Within DFT-r2SCAN, omega-RhCu₂Al₇ (1 1 2) is found to have an E_vac − E_F of 4.2 eV.
CdBeS₂ (Pna2₁) was studied in DFT-r2SCAN, where its mass density equals 4.03 g/cm³, its signed distance to the hull of all other phases (positive above) equals 30 meV/atom and its cohesion energy equals 3.67 eV/atom.